First-principles data

Calculations on ErOs$_{2}$Si$_{2}$ [I4/mmm, no. 139] with HSE06 hybrid DFT yield a density of electronic states g(E) within roughly 0.2 eV on either side of the Fermi level of 0.475 states/eV per atom, a DOS spin polarization near E$_{F}$ of -7.27 % and a maximum atom-resolved spin moment of 3.040 Bohr magnetons. Experiment gives it an ordered moment of 8.24 μB (for Er).

Calculations on the (110) surface plane of TaNb$_{2}$W$_{3}$ [P4/mmm, no. 123] (4.5 Å thick layer) with HSE06 hybrid DFT yield a density of electronic states g(E) within roughly 0.2 eV on either side of the Fermi level of 0.932 states/eV per atom.

Calculations on the (100) surface plane of Y$_{5}$Bi$_{4}$Se [I4/m, no. 87] (14.5 Å thick layer) with vdW-DF-cx yield a density of electronic states g(E) within roughly 0.2 eV on either side of the Fermi level of 0.248 states/eV per atom.

With MGGAC, we obtain for a (110)-oriented film of MgTi$_{2}$Mo (slab thickness of about 9 Å, indexed in the ordered cell, Mg atoms nearest the surface replaced with Ag) a density of electronic states g(E) within roughly 0.2 eV on either side of the Fermi level of 1.023 states/eV per atom.

Calculations on the (100) surface plane of PdAu$_{2}$In [I-4m2, no. 119] (10.3 Å thick layer) with WC (remark: doubtful) yield a density of electronic states g(E) within roughly 0.2 eV on either side of the Fermi level of 0.469 states/eV per atom.

Calculations on CaVGe$_{3}$ [P6$_{3}$/mmc, no. 194] with HSE06 hybrid DFT yield a density of electronic states g(E) within roughly 0.2 eV on either side of the Fermi level of 0.351 states/eV per atom.

With MS-B86bl, we obtain for the (11-20) surface plane of ZrTi$_{3}$C$_{2}$S$_{2}$ [P3m1, no. 156] (8.1 Å thick layer) a density of electronic states g(E) within roughly 0.2 eV on either side of the Fermi level of 0.445 states/eV per atom.

With HSE06 hybrid DFT, we obtain for a (0001)-oriented film of Fe$_{2}$Co$_{3}$ (~8 Å slab cut parallel to {111} of the cubic parent structure, with Pd occupying the outermost Co sites) a density of electronic states g(E) within roughly 0.2 eV on either side of the Fermi level of 0.306 states/eV per atom, a DOS spin polarization near E$_{F}$ of -17.50 % and a maximum atom-resolved spin moment of 3.412 Bohr magnetons.

With r2SCAN+rVV10, we obtain for the (10-11) surface of Ni2H [P-3m1] (9.6 Å film) a density of electronic states g(E) within roughly 0.2 eV on either side of the Fermi level of 0.873 states/eV per atom, a DOS spin polarization near E$_{F}$ of -60.91 % and a maximum atom-resolved spin moment of 0.814 Bohr magnetons.

With DFT (PBEsol), we obtain for the (101) surface plane of Nb$_{3}$B$_{2}$ [P4/mbm, no. 127] (8.7 Å thick layer) a density of electronic states g(E) within roughly 0.2 eV on either side of the Fermi level of 0.587 states/eV per atom.

With HSEsol, we obtain for a 2D sheet of HfZrNbS$_{6}$ [P312, no. 149] (2L) a density of electronic states g(E) within roughly 0.2 eV on either side of the Fermi level of 0.392 states/eV per atom.

Calculations on the (100) surface plane of ordered Hf$_{0.4}$Zr$_{0.6}$C [C2/m, no. 12] (9.5 Å thick layer) with WC yield a density of electronic states g(E) within roughly 0.2 eV on either side of the Fermi level of 0.469 states/eV per atom.

Calculations on the (100) surface plane of Ba$_{3}$Sr$_{2}$Ca [Cmmm, no. 65] (16.6 Å thick layer) with SG4 (remark: doubtful) yield a density of electronic states g(E) within roughly 0.2 eV on either side of the Fermi level of 1.377 states/eV per atom.

Calculations on CaMnSb$_{2}$ [P4/nmm, no. 129] with optB86b-vdW (remark: not the ground state) yield a density of electronic states g(E) within roughly 0.2 eV on either side of the Fermi level of 0.655 states/eV per atom, a DOS spin polarization near E$_{F}$ of -7.47 % and a maximum atom-resolved spin moment of 3.008 Bohr magnetons.

With DFT (PBEsol), we obtain for the (100) surface plane of La$_{5}$NS$_{4}$ [I4/mmm, no. 139] (8.1 Å thick layer) (remark: doubtful) a density of electronic states g(E) within roughly 0.2 eV on either side of the Fermi level of 0.464 states/eV per atom.

With SOGGA, we obtain for Mn$_{2}$FeGa [Fm-3m, no. 225] a density of electronic states g(E) within roughly 0.2 eV on either side of the Fermi level of 0.924 states/eV per atom, an avg. Fermi velocity v$_{F}$ of 1.532 10⁵ m/s, a DOS spin polarization near E$_{F}$ of 54.57 % and a maximum atom-resolved spin moment of 2.582 Bohr magnetons.